DFT results

## Na-Ga compound Na$_9$Ga$_4$ in Cmcm, (001) in-plane biaxial strain of +2%
PBEsol results
volume: 27 Å3/atom

## Au-La compound Au$_3$La in Fm$\bar{3}$m, keeping the Mg$_3$La lattice
vdW-DF-cx results
mean magnitude of the group velocity on the Fermi surface: 7.189 10⁵ m/s